{"compound": "a Si vacancy near the interface of Si2N2O on Si(001)", "system": "7.8 Å into the Si from interface 1, at a site bonded to 4 Si", "method": "HSE06", "remark": "one site in one model; a nearby site is lower; a lower state of another sort isn't counted; this method missed its lab check", "(0/-1) charge transition level above the VBM of amorphous Si2N2O [eV]": 2.24, "E_CBM(a-Si2N2O) − ε(0/-1) [eV]": 2.77, "energy of the -1/-2 charge transition level above the valence-band maximum of silicon [eV]": 0.99, "E_CBM(Si) − ε(-1/-2) [eV]": 0.14, "(-1/-2) charge transition level above the VBM of amorphous Si2N2O [eV]": 2.46, "E_CBM(a-Si2N2O) − ε(-1/-2) [eV]": 2.54}